Computed values

With r2SCAN+rVV10, we obtain for the sodium barium strontium antimonide Na3BaSr2Sb3 (Amm2) an enthalpy of formation of -1.0 eV/atom.
Calculations on the Ca-Pd-Zn compound CaPd2Zn3 (Cmcm) with r2SCAN yield a spectral width of the indefinite-permittivity range of 0.00 eV and a ⟨ε2^inter⟩ (800–2500 nm) of 39.
Calculations on the iron gallium nitride Fe3GaN (R-3m) with r2SCAN yield a NN Fe–N separation of 1.91 angstrom and a NN Fe–Ga separation of 2.66 angstrom.
Calculations on the Ti-Fe-Ir compound Ti6Fe5Ir (Cmmm) with r2SCAN yield a ρλ along the worst axis of 15.6 ×10⁻¹⁶ Ω m² and a spin polarization of the current of 55 %.